Calculated properties

crystal & system & method & remark & result \\
\hline
bilayer of α-In2Se3 (fourfold side up) on α-In2Se3 (fourfold side down) in AbBcA BcAaB stacking & stacking sequence read from the bottom up, capital letters denote anions & DFT-LDA & not checked against measurements & computed band gap 0.41 eV \\
rutile TiO$_{2}$ supercell (8 formula units) with 2 In substituting for Ti and 2 F for O & lowest arrangement found, stress-free, space group Amm2 & HSE06 on r2SCAN+rVV10 geometries & not checked against measurements & computed band gap 3.83 eV \\
AlN (wurtzite), Zn content 37.5% and Mo content 12.5% of cation sites & no applied stress, one SQS realization with cell contents Al$_{24}$Zn$_{18}$Mo$_{6}$N$_{48}$ & HSE & this method missed its lab check; only r2SCAN+rVV10 found the lowest electronic state; an electronic state is unsure & computed band gap (counting any defect levels) 0.58 eV \\
beryllium- and tungsten-doped TiO$_{2}$ anatase (1 Be and 1 W in place of titanium in 8 formula units) & most stable of the configurations tested, unstressed, P1 space group & DD-PBE0 on r2SCAN+rVV10 geometries & not checked against measurements & computed band gap 3.67 eV \\
AlN (wurtzite), Ca content 16.7% and Hf content 16.7% of cation sites & (0001) film, in-plane biaxial strain 0%, a single quasi-random Al$_{32}$Ca$_{8}$Hf$_{8}$N$_{48}$ configuration & HSE06 on r2SCAN+rVV10 geometries & this method missed its lab check & computed band gap (counting any defect levels) 2.94 eV \\
zinc blende ZnO doped with 4.17% Be on the cation sites & no applied stress, one SQS realization with cell contents Zn$_{46}$Be$_{2}$O$_{48}$ & HSE06 on r2SCAN+rVV10 geometries & this method missed its lab check & computed band gap (counting any defect levels) 2.57 eV \\
the 180° domain wall on (10-10) in R3c LiNbO3 & the X wall, at -1% biaxial strain across the polar axis & r2SCAN+rVV10 & not checked against measurements & computed band gap (of a single domain, on the supercell's k-mesh) 4.02 eV; computed band gap (with the walls, on the supercell's k-mesh) 3.20 eV; valence band edge relative to a single domain's 0.20 eV; conduction band edge relative to a single domain's -0.63 eV \\
rutile TiO$_{2}$/ZrO$_{2}$ (001) superlattice & period: 2 + 1 cation planes, stress: zero, space group: C2/c & DD-PBE0 on r2SCAN+rVV10 geometries & not checked against measurements; the rutile cell can't hold a distortion that may lower it; its symmetry isn't settled & computed band gap 3.54 eV \\
polar o-phase of ZrO$_{2}$ (Pca2₁) & (001) film, ε$_{biax}$ = +2%, homogeneous ferroelectric switching, layer-swapping path (polar to spacer, spacer to polar) & HSE06 on r2SCAN+rVV10 geometries & - & computed band gap (at the transition state) 5.77 eV \\
Ga/Ta co-doped tetragonal ZrO$_{2}$ (P42/nmc) with 6.25% Ga and 6.25% Ta on the cation sites & no applied stress, one SQS realization with cell contents Zr$_{28}$Ga$_{2}$Ta$_{2}$O$_{64}$ & DFT-LDA & not checked against measurements & computed band gap (counting any defect levels) 3.73 eV \\
anatase-type TiO$_{2}$ containing 1 oxygen vacancy and 2 Ti-site Nd for every 8 formula units & most stable of the configurations tested, unstressed, P1 space group & GGA-PBEsol & not checked against measurements; the anatase cell is probably only metastable; the anatase cell is partly reconstructed; 4f levels left out & computed band gap 2.68 eV \\
perovskite-phase SrTiO$_{3}$ with 1 scandium and 1 tantalum co-substituted for titanium in every 8 formula units & most stable of the configurations tested, unstressed, P1 space group & HSE06 on r2SCAN+rVV10 geometries & not checked against measurements; functionals give different space groups & computed band gap 3.44 eV \\
tetragonal (P42/nmc) ZrO2 with S on 6.25% of the anion sites & Zr$_{32}$O$_{60}$S$_{4}$ supercell, zero stress & r²SCAN & not checked against measurements; the tetragonal cell is distorted, and is tetragonal only on average & computed band gap (counting any defect levels) 3.17 eV \\
Pca2₁ ZrO$_{2}$ with 6.25% Ce on the cation sites & film constrained in plane to the (001) net of the polar phase, biaxially strained by -3%, own lowest-energy orientation, alloy modeled by one Zr$_{30}$Ce$_{2}$O$_{64}$ SQS & HSE06 on r2SCAN+rVV10 geometries & not checked against measurements & computed band gap (counting any defect levels) 4.13 eV \\
polar Pca2₁ HfO$_{2}$ containing Gd on 6.25% of cation sites together with compensating O-site vacancies on 1.56% of O sites & (111) film, in-plane biaxial strain +2%, a single quasi-random Hf$_{30}$Gd$_{2}$O$_{63}$ configuration & GGA-PBEsol & not checked against measurements; 4f levels left out & computed band gap (counting any defect levels) 3.48 eV \\
antipolar orthorhombic (Pbca) ZrO$_{2}$ doped with 3.12 cat.% Mg, charge-compensated by oxygen vacancies on 1.56% of the O sites & film constrained in plane to the (111) net of the polar phase, biaxially strained by -2%, own lowest-energy orientation, alloy modeled by one Zr$_{31}$MgO$_{63}$ SQS & HSE06 on r2SCAN+rVV10 geometries & not checked against measurements & computed band gap (counting any defect levels) 5.27 eV \\